Simulation summary

compound, case, theory, remark, decadic logarithm of the reaction probability per incident molecule at 250 °C
a-Si2N2O with mixed termination (1.7 NH2 + 3.4 OH + 3.4 NH per nm²), "reaction O-H* + HfCl4 → O-HfCl3* + HCl, cell footprint 1.18 nm², gas pressure set to 10 Pa", transition-state theory on optB88-vdW//r2SCAN+rVV10, r2SCAN+rVV10 missed its lab check on sticking probabilities; its edge-sharing tetrahedra may be unusually reactive; one patch of a glass that a learned potential made; the saddle may be that of another motion; the slab has a lower form, 0.0